Calculated properties

compound; space group; system; functional; remark; surface energy [J/m2]
suredaite (PbSnS3); -; (010)-oriented surface, 3.9 Å thick film; DFT-PBEsol; -; 0.22
Hf2AsP; P63/mmc; (11-20) surface, 9.2 Å film; DFT-PBEsol; -; 1.95
YPtAg(010) surface; Cmcm, orthorhombic; 9.5 Å thick film; MACE-MPA-0 (machine-learned potential); -; 1.29
VGe(001) surface; P2_13, cubic; 9.6 Å thick film; DFT (r2SCAN); -; 1.66
Sr2AgAl; P21/m; (010) surface, 7.0 Å film; vdW-DF3-opt2; doubtful: it includes the strain energy of another functional's geometry; 0.67
Ta2VO6(010) surface; C2/m, monoclinic; 3.7 Å thick film; hybrid DFT (HSE06); -; 0.89
Ti6MoCu(100) surface; I4/mmm, tetragonal; 6.4 Å thick film; SOGGA; doubtful: it includes the strain energy of another functional's geometry; 2.12
Y4AlSe2(010) surface; Cmcm, orthorhombic; 13.2 Å thick film; r2SCAN+SOC; doubtful: it includes the strain energy of another functional's geometry; 1.01
Ba2AuCuAs2(11-20) surface; P-6m2, hexagonal; 6.6 Å thick film; hybrid DFT (HSE06); doubtful: it includes the strain energy of another functional's geometry; 0.70
HfNiGe2(100) surface; P4/nmm, tetragonal; 5.7 Å thick film; SOGGA; doubtful: it includes the strain energy of another functional's geometry; 2.03
MgScNi; P4/mmm; (110) surface, 9.0 Å film; HSEsol; doubtful: it includes the strain energy of another functional's geometry; 1.26
MgYAl4(10-10) surface; P-3m1, trigonal; 4.8 Å thick film; DFT-PBEsol; -; 1.10
K2Pt(111) surface; Fm-3m, cubic; 8.6 Å thick film; DFT (r2SCAN); -; 0.19
Pt2Cu(100) surface; Cmcm, orthorhombic; 7.5 Å thick film; hybrid DFT (HSE06); doubtful: it includes the strain energy of another functional's geometry; 1.85
NbAu2Ag; R3m; (11-20) surface, 4.4 Å film; DFT-PBEsol; -; 1.46
Ca2BiAs(110) surface; P4/mmm, tetragonal; 7.5 Å thick film; r2SCAN+SOC; -; 0.47
MnBSi(010) surface; P2_1/m, monoclinic; 4.3 Å thick film; PBEsol+SOC; -; 2.71
Au2Cu3Al2(001) surface; C2/m, monoclinic; 12.6 Å thick film; hybrid DFT (HSE06); doubtful: it includes the strain energy of another functional's geometry; 1.30
SbTeSe(100) surface; C2/m, monoclinic; 18.8 Å thick film; MS2; doubtful: it includes the strain energy of another functional's geometry; 0.23
AuIn; P63/mmc; (10-10) surface, 11.2 Å film; DFT (r2SCAN); -; 0.66
Ca2SnTe3(10-10) surface; P-3m1, trigonal; 11.6 Å thick film; DFT-PBEsol; -; 0.71
CoCuSn4; R-3m; (11-20) surface, 6.6 Å film; DFT (LDA); doubtful: it includes the strain energy of another functional's geometry; 0.90
WMo2CrN4(11-20) surface; P-6m2, hexagonal; 5.6 Å thick film; DFT (r2SCAN); -; 2.47
AgAuAl2O4(11-20) surface; P-6m2, hexagonal; 5.8 Å thick film; mBEEF; doubtful: it includes the strain energy of another functional's geometry; 1.06
Hf4MoGe3(101) surface; I4/mcm, tetragonal; 9.3 Å thick film; DFT-PBEsol; -; 2.04
La2Pd6P(0001) surface; R-3m, rhombohedral; 11.3 Å thick film; hybrid DFT (HSE06); doubtful: it includes the strain energy of another functional's geometry; 0.90
Hf2VZn(110) surface; P4/mmm, tetragonal; 11.6 Å thick film; DFT-PBEsol; -; 2.01
LiO3; Imm2; (100) surface, 4.1 Å film; MS1; doubtful: it includes the strain energy of another functional's geometry; 0.33
Y6AsSe5(010) surface; C2/m, monoclinic; 18.1 Å thick film; WC; doubtful: it includes the strain energy of another functional's geometry; 1.01
Ta3WMo2(110) surface; P4/mmm, tetragonal; 4.5 Å thick film; DFT-PBEsol; -; 3.05
Pb2SnSSe2(100) surface; Imm2, orthorhombic; 8.5 Å thick film; hybrid DFT (HSE06); -; 0.18
Ni6SnTe2; I4mm; (100) surface, 5.6 Å film; DFT-PBEsol; -; 1.34